Calculated properties

compound	space group	system	theory	remark	result	experiment
CdLiCsO2	P-1, no. 2	(010) surface, slab thickness = 22.5 Å	HSE06	-	γ_surf 0.47 J m⁻²	-
Sn3Ti5	P6_3/mcm, no. 193	-	LDA	-	near-Fermi-level density of states (DOS, window half-width ≈ 0.4 eV) 0.999 states/eV per atom	-
Ga3MnY2	P6_3/mmc, no. 194	Cu(Mn), 16.7% Cu-doped	PBEsol+DMFT	-	largest lasting magnetic moment of any d shell in the paramagnetic regime 3.249 μB; maximum instantaneous local moment of a d shell 3.474 μB	-
RbAgInCl6	C2	-	HSE06	doubtful: it includes the strain energy of another functional's geometry	formation energy -1.12 eV atom⁻¹	-
Zr8N3O2	C2/m, no. 12	-	GAM	-	near-Fermi-level density of states (DOS, window half-width ≈ 0.4 eV) 0.514 states/eV per atom	-
IrCaP	I4_1md, no. 109	(110) surface, slab thickness = 11.7 Å	HSE06	-	workfunction 3.68 eV	-
ZnBeS2	Pna2_1, no. 33	(100) surface, slab thickness = 15.5 Å	LDA	-	electron affinity (EA) 3.38 eV	-
NaCl-type CaSe	-	-	PBEsol	-	vL (polycrystal) 5.024 km/s; isotropic aggregate VS 2.984 km/s; Debye temperature from elastic constants 334.8 K	-
Sn2ZrHfS8	I-4m2, no. 119	(100) surface, slab thickness = 4.2 Å	r2SCAN+D3(BJ)-ATM	-	electron affinity (EA) 4.31 eV	-
Zn3HgCd2Te6	Pm, no. 6	V(Te)× (site 2 of 6), cell size N_atoms = 24	HSE06	-	calculated largest Eg near the Fermi energy 1.633 eV; calculated highest occupied to lowest unoccupied eigenvalue gap 1.633 eV	-
Sr2Ba2O3	Cmm2, no. 35	-	N12	-	isotropic aggregate VS 1.708 km/s; Debye temperature from elastic constants 187.6 K	-
SnGeC3Si7	Cm, no. 8	-	PET-OMat-S (machine-learned potential)	-	isotropic aggregate VS 3.904 km/s; Debye temperature from elastic constants 518.7 K	-
Ga2CuSc2	C2/m, no. 12	Cu(Sc)× (10-fold site), cell size N_atoms = 30	r2SCAN	-	mean outward relaxation of the nearest neighbours around the defect -0.015 Å; maximum change in position of a host atom 0.121 Å	-
FeMn5	Cmmm, no. 65	-	PBEsol	doubtful; without LO-TO splitting	highest phonon wavenumber at q = 0 (without LO–TO splitting) 302 cm-1	-
MnP-type NiSi	Pnma, no. 62	(001) surface, slab thickness = 5.5 Å	PBEsol	-	workfunction 4.35 eV	NiSi (Pnma): work function = 4.7 eV
Hf3Sc2N4	P-3m1, no. 164	(10-10) surface, slab thickness = 5.5 Å	PBEsol	-	calculated band gap Eg 0.00 eV	-
Ni2Co3	R-3m, no. 166	(11-20) surface, slab thickness = 4.9 Å	PBEsol	-	γ_surf 2.83 J m⁻²	-
Ni2CaO5	Cmcm, no. 63	-	MS-B86bl	not the ground state; doubtful: it includes the strain energy of another functional's geometry	formation energy -1.07 eV atom⁻¹	-
Ir2Mg	P6_3/mmc, no. 194	(10-10) surface, slab thickness = 8.9 Å	PBEsol	-	γ_surf 2.02 J m⁻²	-
TaTiScO6	P4_2nm, no. 102	-	HSE06	-	calculated lowest direct band-gap energy E_dir 3.977 eV	-
Hf4SiN2	Cmcm, no. 63	Ge(Si), on 1 of 4 sublattice sites	PBEsol	-	substitution energy 0.19 eV	-
Sn2Au2Pd	C2/c, no. 15	V(Au)×, cell size N_atoms = 30	HSE06	-	near-Fermi-level density of states (DOS, window half-width ≈ 0.4 eV) 0.317 states/eV per atom	-
ZnSc6Se5	C2/m, no. 12	(010) surface, slab thickness = 5.7 Å	PBEsol	-	γ_surf 1.05 J m⁻²	-
cubic Laves phase Ni2Gd	-	Ca(Gd), 25% Ca-doped	PBEsol	-	near-Fermi-level density of states (DOS, window half-width ≈ 0.4 eV) 0.760 states/eV per atom; electron spin polarization in an energy window around EF 0.36 %; net μ_spin per cell 21.08 μB; maximum atom-resolved spin moment 6.988 μB	-